Simulation summary

Within PBEsol on HSE06 geometries, Pd on Al's site in wurtzite AlN (P63mc) (charge +2, spin 1/2, about Cs symmetry, nucleus: Al with 4 N at 1.87 to 1.96 Å, 3.21 Å from the atom with the most spin, mean of 2 alike) (remark: the isotropic part lacks core polarization) is found to have an isotropic ²⁷Al HFCC of 4.80 MHz and a ²⁷Al anisotropic hyperfine constant b (A∥ = a + 2b) of 0.87 MHz. Within HSE06 hybrid DFT, the point defect Mo(Al) in alpha-Al2O3 (charge -1, spin 1, about C3 symmetry, nucleus: Al with 6 O at 1.80 to 2.00 Å, 3.29 Å from the atom with the most spin, mean of 3 alike) (remark: the isotropic part lacks core polarization) is found to have an isotropic ²⁷Al HFCC of 6.55 MHz and a ²⁷Al anisotropic hyperfine constant b (A∥ = a + 2b) of 0.62 MHz.